DFT results

r²SCAN+rVV10, with independent particles gives tetragonal Ru4GaGe3 (P4/mmm) a film extinction coefficient at 193 nm of 1.85, a refractive index n of the film at 193 nm of 2.91 and a layer thickness d (OD = 3, λ = 193 nm) of 54 nm.

r²SCAN, with independent particles predicts that Ta5Sn2Ge (I4/mcm) has a film extinction coefficient at 193 nm of 2.17, a refractive index n of the film at 193 nm of 2.20 and a layer thickness d (OD = 3, λ = 193 nm) of 48 nm.

r²SCAN with the gap of HSE06, with independent particles gives hexagonal SrMg2N2 (P63/mmc) a film extinction coefficient at 193 nm of 1.36 and a refractive index n of the film at 193 nm of 2.22.

r²SCAN, with independent particles predicts that hexagonal NiMoN2 (P63/mmc) has a film extinction coefficient at 193 nm of 2.19, a refractive index n of the film at 193 nm of 2.29 and a layer thickness d (OD = 3, λ = 193 nm) of 47 nm.

r²SCAN+rVV10 with the gap of HSE06, with independent particles gives triclinic Zn4In15GaO4N16 (P1) a film extinction coefficient at 193 nm of 1.20.

r²SCAN+rVV10 with the gap of HSE06, with independent particles gives Rb2GeSbS4I (P21) a film extinction coefficient at 193 nm of 1.33 and a refractive index n of the film at 193 nm of 2.24.

r²SCAN with the gap of HSE06, with independent particles gives monoclinic NaSrCaGeN3 (C2/m) a film extinction coefficient at 193 nm of 1.22 and a refractive index n of the film at 193 nm of 2.14.

r²SCAN+rVV10 with the gap of HSE06, with independent particles gives tetragonal Mg2Zn2Te3I2 (I-4m2) a film extinction coefficient at 193 nm of 1.94 and a refractive index n of the film at 193 nm of 2.15.

r²SCAN+rVV10 with the gap of HSE06, with independent particles predicts that monoclinic Zn3In8Sn3N14 (P21) has a film extinction coefficient at 193 nm of 1.20 and a refractive index n of the film at 193 nm of 2.22.

r²SCAN with the gap of HSE06, with independent particles predicts that monoclinic NaAgSnS3 (Cc) has a film extinction coefficient at 193 nm of 1.16 and a refractive index n of the film at 193 nm of 2.29.

r²SCAN with the gap of HSE06, with independent particles predicts that monoclinic SrGeN2 (P21/c) has a film extinction coefficient at 193 nm of 1.14 and a refractive index n of the film at 193 nm of 2.73.

r²SCAN with the gap of HSE06, with independent particles gives LiNO3 (R-3c) a film extinction coefficient at 193 nm of 0.46 and a refractive index n of the film at 193 nm of 2.44.

r²SCAN with the gap of HSE06, with independent particles predicts that triclinic NaCa3Gd4Ti3Ta4NbO28 (P1) has a film extinction coefficient at 193 nm of 1.16 and a refractive index n of the film at 193 nm of 2.35.

r²SCAN with the gap of HSE06, with independent particles predicts that KBa11Ru4H24O3F (Pm) has a film extinction coefficient at 193 nm of 1.24 and a refractive index n of the film at 193 nm of 2.20.

r²SCAN, with independent particles predicts that TiAl3-type TaNi3 has a film extinction coefficient at 193 nm of 2.39 and a refractive index n of the film at 193 nm of 1.11.

r²SCAN with the gap of HSE06, with independent particles gives orthorhombic Cd2ZnI6 (Ccce) a film extinction coefficient at 193 nm of 0.69 and a refractive index n of the film at 193 nm of 2.26.

r²SCAN with the gap of HSE06, with independent particles gives Fe2SiS4 (P-42m) a film extinction coefficient at 193 nm of 0.88 and a refractive index n of the film at 193 nm of 1.99.

r²SCAN with the gap of HSE06, with independent particles predicts that monoclinic Al4Ti3SnTa2Nb2O24 (Pm) has a film extinction coefficient at 193 nm of 1.14 and a refractive index n of the film at 193 nm of 2.30.

r²SCAN, with independent particles predicts that cubic Pt6Sn2B (Fm-3m) has a film extinction coefficient at 193 nm of 2.09 and a refractive index n of the film at 193 nm of 1.86.

r²SCAN with the gap of HSE06, with independent particles gives monoclinic La2FeRhO6 (P21/c) a film extinction coefficient at 193 nm of 0.94 and a refractive index n of the film at 193 nm of 2.06.

r²SCAN with the gap of HSE06, with independent particles predicts that monoclinic Zn7InCrSn3ON11 (Pm) has a film extinction coefficient at 193 nm of 1.18 and a refractive index n of the film at 193 nm of 2.20.

r²SCAN with the gap of HSE06, with independent particles predicts that gadolinium zirconate pyrochlore has a film extinction coefficient at 193 nm of 0.40 and a refractive index n of the film at 193 nm of 2.84.

r²SCAN, with independent particles gives orthorhombic Sc2HfIr3 (Cmmm) a film extinction coefficient at 193 nm of 2.68, a refractive index n of the film at 193 nm of 1.72 and a layer thickness d (OD = 3, λ = 193 nm) of 40 nm.

r²SCAN+rVV10, with independent particles gives hexagonal SnTaS2 (P63/mmc) a film extinction coefficient at 193 nm of 2.19, a refractive index n of the film at 193 nm of 1.90 and a layer thickness d (OD = 3, λ = 193 nm) of 48 nm.

r²SCAN with the gap of HSE06, with independent particles predicts that rhombohedral YIrH6 (R-3m) has a film extinction coefficient at 193 nm of 1.38 and a refractive index n of the film at 193 nm of 2.25.

r²SCAN+rVV10 with the gap of HSE06, with independent particles gives hexagonal GST147 (P-3m1) a film extinction coefficient at 193 nm of 1.33 and a refractive index n of the film at 193 nm of 1.23.

r²SCAN with the gap of HSE06, with independent particles gives rhombohedral La2SnO2S2 (R-3m) a film extinction coefficient at 193 nm of 2.21 and a refractive index n of the film at 193 nm of 1.72.

r²SCAN with the gap of HSE06, with independent particles gives tetragonal LiCuFeSnS4 (I-4) a film extinction coefficient at 193 nm of 1.23 and a refractive index n of the film at 193 nm of 2.47.

r²SCAN with the gap of HSE06, with independent particles gives orthorhombic ordered In0.5Ga0.5N (Pna21) a film extinction coefficient at 193 nm of 1.15 and a refractive index n of the film at 193 nm of 2.51.

r²SCAN, with independent particles predicts that orthorhombic NiIrO4 (Cmmm) has a film extinction coefficient at 193 nm of 1.50 and a refractive index n of the film at 193 nm of 1.97.